DFT results

We ran rigid-ion Morse (force field) on orthorhombic MgZnO2 [Pmn2_1] (+2% biaxial strain parallel to (001)) and found that its total energy per atom referenced to zero strain is 3.362 meV/atom and its mean in-plane normal stress in the tension-positive convention is 1.807 GPa.

When cubic LaAlO3 [Pm-3m] (+0.8% biaxial strain parallel to (001)) is calculated with PBE, the total energy per atom referenced to zero strain is 1.335 meV/atom and the mean in-plane normal stress in the tension-positive convention is 2.772 GPa.